Calculated properties

| formula | symmetry | case | theory | remark | result |
|---|---|---|---|---|---|
| In_Si in Ti5Si3(0001) (Si/Ti-terminated, site depth 2.6 Å) | - | - | rev-vdW-DF2 | this method missed its lab check on pure metals; reference state: run without spin, though it may be magnetic | segregation energy relative to the equivalent site 5.1 Å below the surface (negative if this site is favored) -0.07 eV |
| one Sb-for-Al substitution 2.9 Å deep in NiAl(100) with Al termination | - | - | BEEF-vdW on rescaled rev-vdW-DF2 geometries | the same calculation in rev-vdW-DF2 missed its lab check on pure metals | segregation energy relative to the equivalent site 5.7 Å below the surface (negative if this site is favored) -0.06 eV |
| Ta | Im-3m | Se substituting for Ta at the (112) coherent twin boundary, after shear displacement parallel to the boundary plane, starting from the ideal structure | PBEsol on r²SCAN geometries | not checked against measurements; the reference site may not be converged | E_seg at the site nearest the fault plane, negative for binding -0.231 eV; E_seg at the most stable site near the fault, negative for binding -0.338 eV |
| SiC | P6_3mc | O_Si at a single Shockley stacking fault (1SSF) of type (3,1) on (0001), 4H polytype, Zhdanov stacking sequence running towards the silicon face, in the 0 charge state | PBEsol on rescaled r²SCAN geometries (VASP) | not checked against measurements | segregation energy at the site closest to the fault plane (relative to the bulk hexagonal site, negative if bound) 0.011 eV; ΔE_seg = E(lowest-energy site near fault) − E(bulk hexagonal site) -0.020 eV |
| Ni in place of one Mo atom 1.4 Å below the Mo(100) surface | - | - | BEEF-vdW on rescaled rev-vdW-DF2 geometries | the same calculation in rev-vdW-DF2 missed its lab check on pure metals; reference state: run without spin, though it may be magnetic | segregation energy relative to the equivalent site 4.6 Å below the surface (negative if this site is favored) -0.29 eV |
| Re | P63/mmc | interstitial F at the I2 stacking fault on (0001) | DFT-r2SCAN | not checked against measurements | defect–fault interaction energy at the energetically preferred fault site, negative if attractive -0.895 eV |
| Pt | Fm-3m | interstitial helium at an intrinsic stacking fault on the (111) plane | RPBE on r²SCAN geometries | not checked against measurements | defect–fault interaction energy at the energetically preferred fault site, negative if attractive -0.696 eV |
| Hf | P6_3/mmc | copper on a hafnium site at an I2-type (0001) stacking fault | RPBE on r²SCAN geometries | not checked against measurements | E_seg at the site nearest the fault plane, negative for binding -0.130 eV; E_seg at the most stable site near the fault, negative for binding -0.133 eV |